First-principles data

Crystal & Space group & Functional & Calculated band-gap energy [eV] & experiment \\
\hline
hexagonal ordered ThTe0.5S0.5 & P6_3/mmc, #194 & hybrid DFT (HSE06) & 0.00 & - \\
orthorhombic SrY2NiO5 & Pna2_1, #33 & r2SCAN+U & 2.49 & - \\
orthorhombic FeAl2 & Fddd, #70 & DFT (r2SCAN) & 0.00 & - \\
tetragonal HfCO4 & I4_1/amd, #141 & r2SCAN+rVV10 & 5.43 & - \\
tetragonal NaNbO3 & I4/m, #87 & DD-r2SCANH with spin-orbit coupling & 6.98 & NaNbO3 (orthorhombic perovskite, Pbcm): band gap = 3.45 eV \\
trigonal Li4InO2 & P3m1, #156 & DFT (r2SCAN) & 0.00 & - \\
monoclinic CoThCl6 & C2/c, #15 & r2SCAN+U+rVV10 & 3.15 & - \\
orthorhombic HfTi3N & Pmn2_1, #31 & DFT (r2SCAN) & 0.00 & - \\
orthorhombic CuGaVO5 & Pnma, #62 & r2SCAN+U & 2.26 & - \\
Tl2PbIn2Te3 & I4cm & r2SCAN+rVV10 & 0.00 & - \\
monoclinic TaBF8 & P2_1, #4 & r2SCAN+rVV10 & 6.33 & - \\
YV5Co3 & P-3m1 & DFT (r2SCAN) & 0.00 & - \\
tetragonal HfWRu & I4/mmm, #139 & DFT (r2SCAN) & 0.00 & - \\
tetragonal CoNbF6 & I4/mmm, #139 & r2SCAN+U & 1.76 & - \\
triclinic Ti2VMoTe5 & P-1, #2 & r2SCAN+rVV10 & 0.00 & - \\
trigonal TiAuP & P3m1, #156 & r2SCAN+rVV10 & 0.00 & - \\